r2SCAN+rVV10 run on 1T-PtSe2 monolayer, free-standing, with one top-side Se point vacancy and one Cd atom, adatom site after deposition from below finished: Bader charge of Cd = 0.38 e, Hirshfeld moment of Cd = 0.00 μB, net spin moment = 0 μB, shortest Cd-Se distance = 2.90 Å
r²SCAN run on amorphous Al2O3 with one added Cd atom, charge state 0, averaged over the lowest-energy site in each cell (remark: a learned potential made the glass) finished: Bader charge of Cd = 0.14 e, net spin moment = 0 μB
r²SCAN run on ZnO (space group P63mc), Cd on Zn's site at the I2 stacking fault on (0001), charge 0 finished: Bader charge of Cd (on the site nearest the fault plane) = 1.20 e, distance from Cd to its nearest atom (on the site nearest the fault plane) = 2.161 Å, Bader charge of Cd (far from the fault) = 1.22 e, distance from Cd to its nearest atom (far from the fault) = 2.161 Å, relaxation volume (far from the fault) = 7.5 Å³
r²SCAN run on CdTe (space group F-43m) finished: Bader charge of Cd (on the site beside 4 Te) = 0.60 e, Bader charge of Te (on the site beside 4 Cd) = -0.60 e
r2SCAN+rVV10 run on one Cd atom on free-standing graphene with a divacancy, where it lands finished: Bader charge of Cd = 0.15 e, Hirshfeld moment of Cd = 0.00 μB, net spin moment = 0 μB, shortest Cd-C distance = 3.17 Å
r2SCAN+rVV10 run on one Cd atom on suspended single-layer h-BN with a double vacancy, as adsorbed finished: Bader charge of Cd = 0.63 e, Hirshfeld moment of Cd = 0.00 μB, net spin moment = 0 μB, shortest Cd-N distance = 2.02 Å, shortest Cd-B distance = 2.14 Å
r²SCAN run on amorphous InGaZnO4 with one added Cd atom, +2 charge state, average over supercells (remark: a learned potential made the glass) finished: Bader charge of Cd (at the transition state of migration) = 1.25 e, net spin moment (at the transition state of migration) = 0 μB, distance from Cd to its nearest atom (at the transition state of migration) = 2.04 Å, strain energy of the glass (at the transition state of migration) = 3.88 eV
r²SCAN run on cubic tungsten (space group Im-3m), Cd replacing W at the peak of the γ-surface path for a 1/2[1-11] displacement on (110) finished: Bader charge of Cd (on the site nearest the fault plane) = -0.17 e, distance from Cd to its nearest atom (on the site nearest the fault plane) = 2.793 Å, Bader charge of Cd (far from the fault) = -0.12 e, distance from Cd to its nearest atom (far from the fault) = 2.801 Å, relaxation volume (far from the fault) = 2.6 Å³